Bi2NiO6 (001) in P4_2/mnm, 4.9 Å thick film
functional: HSE06
magnetic moment: 0.22 μ_B/atom

CrCs2F6 (110) in Fm-3m, 6.3 Å thick film
functional: N12-SX
magnetic moment: 0.22 μ_B/atom